## Cu(P(CH3)3)(acac) + (CH3)2NNH2 thermal ALD process for Cu on Cu(111), doses: 10 Pa for 2 s then 100 Pa for 10 s, with 5 s purges, acac: acetylacetonate
a mean-field microkinetic model on optB88-vdW//rev-vdW-DF2 (worse than guessing on published processes) results
remark: this model missed its lab check; the model has no sink for the precursor's carbon, so any that stays limits growth; saturation is unsure, as dense layers rebuild the surface; unlimited, CVD-like growth from an endless supply of gas, with solid Cu3N (which is unstable to its elements at 300 °C, and so stands for an impure film) favoured
net number of Cu atoms deposited per unit area per cycle at 100 °C: 58000 atoms/nm²